Q: What does r²SCAN give for Ru5AuGa6(001) in Immm, orthorhombic (12.7 Å thin film)?
A: The density of states within about 0.2 eV of the Fermi energy is 0.609 states/eV per atom.

Task: estimate the HISS result for Rb3K2CuP2 in R-3m, rhombohedral (remark: doubtful).
Answer: direction-averaged hole mass mh (harmonic mean) 1.549 m_0

Q: What does r2SCAN+D3(BJ) give for a 2D form of ZrV2SnSe8 in C2, monoclinic (2-layer slab)?
A: The electron affinity χ is 5.66 eV.

Q: What does r2SCAN+D3(BJ) give for Zr substituting for Ta in Li2TaBiO6 in R3, rhombohedral (1 of 7 replaced)?
A: The total magnetization of the cell is 1 μB and the maximum spin magnetic moment on a single atom is 0.063 μB.

Q: What does HSE06 give for a neutral Zr vacancy in ZrTa2 in Fd-3m (24-atom cell, Ta-rich) (remark: doubtful: it includes the strain energy of another functional's geometry)?
A: The E_f is 3.79 eV.

Q: What does PBEsol+DMFT give for S substituting for O (site 3 of 3) in double perovskite Ca2NiWO6 (1 of 24 replaced)?
A: The largest long-lived d-shell local moment in the paramagnetic state is 1.870 μB and the largest instantaneous d-electron local moment is 1.911 μB.

Q: What does HISS give for the (100) surface of YHf2Zr3N6 in C2/m (6.9 Å film) (remark: doubtful: it includes the strain energy of another functional's geometry)?
A: The surface energy is 1.74 J m-2.

Q: What does r²SCAN give for Ti2NiAs in P21/m, monoclinic?
A: The volume per atom is 14.8 A^3/atom.

Q: What does PBEsol give for Te substituting for P in HfTiAsP in P63mc, hexagonal (1 of 8 replaced)?
A: The density of states within about 0.4 eV of the Fermi energy is 0.358 states/eV per atom.

Q: What does r2SCAN+SOC give for Ta8Ru(110) in I4/mmm, tetragonal (6.9 Å thin film)?
A: The density of states within about 0.2 eV of the Fermi energy is 1.072 states/eV per atom.

Q: What does r²SCAN give for ordered Mg1.5Zn4.5Al in Immm, orthorhombic?
A: The density of states within about 0.4 eV of the Fermi energy is 0.279 states/eV per atom.

Task: estimate the r²SCAN result for Ba substituting for Cs in CsRb3Cu2P2 in Pm, monoclinic (1 of 4 replaced).
Answer: a 6.553 Å, length of lattice vector b 5.949 Å, c 6.393 Å, average distance from the impurity site to the 16 nearest atoms 3.809 Å and per-atom volume change ΔV/V0 -2.230 %

Task: estimate the PBEsol result for a film, in (10-10) orientation, of ZrNiAuAl (roughly 11 Å in thickness, outermost Au sites occupied by Zn).
Answer: mean NN distance 2.518 Å, thickness between the outermost atoms 9.757 Å and substituent–host NN distance in the slab 2.465 Å

Task: estimate the SevenNet-l3i5 (machine-learned potential) result for Ag substituting for Cu (site 2 of 4) in ζ-Cu10Sn3 in P63/m, hexagonal (1 of 20 replaced).
Answer: ΔE_sub 0.28 eV

Task: estimate the PET-OMAD-S (machine-learned potential) result for SrBiAsS6 in P312, trigonal.
Answer: shear modulus (VRH average) 14.50 GPa, Young's modulus E in the Hill approximation 39.23 GPa, highest Γ-point phonon frequency of the simulation cell 314.8 cm-1, Poisson's ratio (Voigt–Reuss–Hill average) 0.352, polycrystalline longitudinal sound velocity 3.922 km/s and vt (polycrystal) 1.873 km/s

Q: What does HSE06 give for Ta4Rh5In(110) in P4/mmm, tetragonal (6.1 Å thin film)?
A: The calculated band gap is 0.00 eV.

Task: estimate the r²SCAN result for a film, in (101) orientation, of Hf3Ru2Pd (slab thickness ca. 12 Å, Miller indices {310} in the underlying cubic lattice, Os substitution at the outermost Ru positions).
Answer: density of states within about 0.2 eV of the Fermi energy 0.628 states/eV per atom

Q: What does HSE06+D3(BJ) give for Hf2TaSe6 in R-3?
A: The density of states within about 0.2 eV of the Fermi energy is 0.341 states/eV per atom.

Task: estimate the vdW-DF3-opt2 result for neutral antisite Pd on the Sn sublattice (site 5 of 5) in PdAu2Cu4Sn5 in P3m1, trigonal (36-atom supercell).
Answer: density of states within about 0.4 eV of the Fermi energy 0.412 states/eV per atom

Task: estimate the HSE06+D3 result for a 2D form of ordered ReSe0.5Te1.5 in P-1, triclinic (1 layer thick).
Answer: calculated direct gap Eg,dir 1.779 eV

Task: estimate the vdW-DF2 result for Sc3GeTe2 in Fddd, orthorhombic (remark: doubtful: it includes the strain energy of another functional's geometry).
Answer: E_form -1.01 eV per atom

Q: What does HISS give for a neutral Mo vacancy (site 2 of 3) in Mo3Rh5 in Amm2, orthorhombic (32-atom supercell)?
A: The density of states within about 0.4 eV of the Fermi energy is 0.494 states/eV per atom.

Task: estimate the r2SCAN+SOC result for Pt substituting for Au (14-fold site) in Mg4Au3Cu in R-3m (1 in 12).
Answer: density of states within about 0.4 eV of the Fermi energy 0.269 states/eV per atom

Q: What does PBEsol give for TaAsO5(100) in P4/n, tetragonal (13.3 Å thin film)?
A: The E_vac − E_VBM is 7.88 eV.